Computed values

Compound; Symmetry; Method; Average volume per atom [Å3/atom]
AgSbTe3; No. 2; r2SCAN+rVV10; 29.4
FRhSe; No. 186; DFT-r2SCAN; 17.2